DFT results

pyrite-type zinc disulfide, (110) slab, top layer ZnS₂ (out of Zn₂S₂), then S and, on the other side, top layer S, then Zn (out of Zn₂S₂) and S | r2SCAN | mean surface energy γ 0.49 J/m² | mean tensile surface stress τ (in-plane average) 0.8 N/m
Y3Co2Ge4 in C2/m, (001) surface, ending in Ge over Y and, on the other side, ending in Y over Co | r2SCAN | mean surface energy γ 1.19 J/m² | mean tensile surface stress τ (in-plane average) 1.8 N/m
PdPtZn in Pm, (10-1) surface, ending in Pd over Zn and Pt and, on the other side, ending in Zn over Pd | r2SCAN | mean surface energy γ 1.64 J/m² | mean tensile surface stress τ (in-plane average) 1.5 N/m
Y₃ScAl₄ in P4/mmm, (101) slab, top layer Al, then Y and Al and, on the other side, top layer Y, then Al and Sc | r2SCAN | mean surface energy γ 1.45 J/m² | mean tensile surface stress τ (in-plane average) 0.9 N/m
huntite-type YSc₃(BO₃)₄, (011̄2) slab, top layer a half-occupied layer of O, then YBO (out of YScB₂O₂), a half-occupied layer of O and O and, on the other side, top layer a half-occupied layer of O, then ScBO (out of YScB₂O₂), a half-occupied layer of O and O | r2SCAN | mean surface energy γ 1.10 J/m² | occupied surface-state level above the bulk VBM 0.64 eV | unoccupied surface-state position below the conduction band edge 0.41 eV | mean tensile surface stress τ (in-plane average) 0.7 N/m
Y6Ni20P13 in P-6, (10-10) surface, ending in Ni over NiP and, on the other side, ending in Y over P | r2SCAN | mean surface energy γ 1.60 J/m² | mean tensile surface stress τ (in-plane average) 1.1 N/m
Ca₂Fe₇O₁₁ in C2/m, (110) slab, top layer O, then Ca and, on the other side, top layer Ca, then FeO | r2SCAN | mean surface energy γ 1.24 J/m² | occupied surface-state level above the bulk VBM 0.12 eV | mean tensile surface stress τ (in-plane average) 0.6 N/m
In4As3P in Pmm2, (100) surface, ending in In2AsP over In2As2 and, on the other side, ending in In2As2 over In2AsP | r2SCAN+rVV10 | mean surface energy γ 0.72 J/m² | mean tensile surface stress τ (in-plane average) 0.5 N/m
GdV2Al20 in Fd-3m, (100) surface, ending in Gd (out of GdAl4) over 4 Al and, on the other side, ending in 2 Al over 4 Al (out of GdAl4) and 2 Al | r2SCAN | mean surface energy γ 1.23 J/m² | mean tensile surface stress τ (in-plane average) 2.5 N/m
YPt5Al2 in I4/mmm, (101) surface, ending in Pt over Pt and Al and, on the other side, ending in Pt over Al, Pt and Y | r2SCAN | mean surface energy γ 1.89 J/m² | mean tensile surface stress τ (in-plane average) 1.8 N/m
Ti₈ON₇ in Fm3̄m, (311) slab, top layer Ti (out of 3 Ti), then Ti and, on the other side, top layer 2 Ti (out of 3 Ti), then 4 N | r2SCAN | mean surface energy γ 2.60 J/m² | mean tensile surface stress τ (in-plane average) 1.3 N/m
Heusler Ru2MnGa in Fm-3m, (100) surface, ending in 2 Ru over MnGa and, on the other side, ending in MnGa over 2 Ru | r2SCAN | mean surface energy γ 2.61 J/m² | mean tensile surface stress τ (in-plane average) 0.9 N/m
Sr₂Au₃Si in Pmm2, (001) slab, top layer a half-occupied layer of Sr, then Au | r2SCAN | mean surface energy γ 0.93 J/m² | mean tensile surface stress τ (in-plane average) 0.4 N/m
half-Heusler VRuSb in F-43m, (311) surface, ending in Ru over Sb and, on the other side, ending in V over Sb | r2SCAN | mean surface energy γ 1.67 J/m² | mean tensile surface stress τ (in-plane average) 0.7 N/m
Zr₄Ir₂N in Fd3̄m, (100) slab, top layer a half-occupied layer of Zr, then Zr | r2SCAN | mean surface energy γ 2.16 J/m² | mean tensile surface stress τ (in-plane average) 2.0 N/m
Hf₂Al₃ in Fdd2, (111) slab, top layer Hf, then Al and, on the other side, top layer Al, then Al and Hf | r2SCAN | mean surface energy γ 2.01 J/m² | mean tensile surface stress τ (in-plane average) 2.0 N/m
η-carbide Mo₄Co₂C, (110) slab, top layer 2 Mo, then MoC and, on the other side, top layer Co, then Mo₃Co₂C | r2SCAN | mean surface energy γ 3.00 J/m² | mean tensile surface stress τ (in-plane average) 3.1 N/m
Zr₅MnSb₃ in P6̄2m, (101̄1) slab, top layer Zr, then Sb and, on the other side, top layer Zr, then Mn | r2SCAN | mean surface energy γ 1.39 J/m² | mean tensile surface stress τ (in-plane average) 1.7 N/m
LiCa₂Si₃ in Pnnm, (110) slab, top layer Ca, then Si and Ca and, on the other side, top layer Ca, then Si and Li | r2SCAN | mean surface energy γ 0.98 J/m² | mean tensile surface stress τ (in-plane average) 0.6 N/m
V3Te in Pm-3n, (111) surface, ending in 3 V over Te and, on the other side, ending in Te over 3 V | r2SCAN | mean surface energy γ 2.05 J/m² | mean tensile surface stress τ (in-plane average) 2.3 N/m
Y2CuGe6 in Amm2, (100) surface, ending in CuGe4 over Y2Ge2 and, on the other side, ending in Y2Ge2 over CuGe4 | r2SCAN | mean surface energy γ 1.15 J/m² | mean tensile surface stress τ (in-plane average) 0.8 N/m
BeZnSn₂As₄ in I4̄, (001) slab, top layer a half-occupied layer of As, then ZnSn and, on the other side, top layer a half-occupied layer of As, then BeSn | r2SCAN | mean surface energy γ 0.82 J/m² | unoccupied surface-state position below the conduction band edge 0.27 eV | mean tensile surface stress τ (in-plane average) 0.9 N/m
CoP₂O₆ (cobalt metaphosphate) in C2/c, (001) slab, top layer 2 O, then O and P | r2SCAN+U | mean surface energy γ 0.86 J/m² | occupied surface-state level above the bulk VBM 0.19 eV | mean tensile surface stress τ (in-plane average) -0.1 N/m
PbTaS2 in P63/mmc, (0001) surface, ending in Pb over S and, on the other side, ending in S over Ta | r2SCAN | mean surface energy γ 0.41 J/m² | mean tensile surface stress τ (in-plane average) -0.3 N/m
CdSnAsP in I2₁2₁2₁, (110) slab, top layer CdSnAs₂, then CdSnP₂ and, on the other side, top layer CdSnP₂, then CdSnAs₂ | r2SCAN+rVV10 | mean surface energy γ 0.75 J/m² | mean tensile surface stress τ (in-plane average) 0.6 N/m
L12 PdCu₃, (110) slab, top layer PdCu, then 2 Cu and, on the other side, top layer 2 Cu, then PdCu | r2SCAN | mean surface energy γ 1.78 J/m² | mean tensile surface stress τ (in-plane average) 1.4 N/m
Ca5Bi3O12 in P-62m, (11-20) surface, ending in 2 O over 2 Ca and, on the other side, ending in Ca2O2 over O | r2SCAN | mean surface energy γ 1.06 J/m² | mean tensile surface stress τ (in-plane average) -0.6 N/m
BaMgZn₂Al in I4̄m2, (101) slab, top layer a half-occupied layer of Ba, then Mg and, on the other side, top layer a half-occupied layer of Ba, then Al | r2SCAN | mean surface energy γ 0.88 J/m² | mean tensile surface stress τ (in-plane average) 0.4 N/m
Ag₂BeSnSe₄ in I4̄, (102) slab, top layer Se, then Ag₂BeSnSe₂ | r2SCAN+rVV10 | mean surface energy γ 0.56 J/m² | occupied surface-state level above the bulk VBM 0.31 eV | mean tensile surface stress τ (in-plane average) 0.4 N/m
La₄ZnGa₃ in I4/mmm, (001) slab, top layer ZnGa, then 2 La and, on the other side, top layer 2 La, then 2 Ga | r2SCAN | mean surface energy γ 1.18 J/m² | mean tensile surface stress τ (in-plane average) 0.7 N/m
SrZrGe₂O₇ in C2, (111̄) slab, top layer O, then O, Ge (out of GeO) and Sr and, on the other side, top layer O (out of GeO), then GeO | r2SCAN | mean surface energy γ 1.36 J/m² | mean tensile surface stress τ (in-plane average) 2.9 N/m
SrZrO₃ (SZO) in Cmcm, (001) slab, top layer Sr₂O₂, then O and, on the other side, top layer O, then Zr₂O₂ | r2SCAN | mean surface energy γ 1.21 J/m² | occupied surface-state level above the bulk VBM 0.67 eV | mean tensile surface stress τ (in-plane average) 1.0 N/m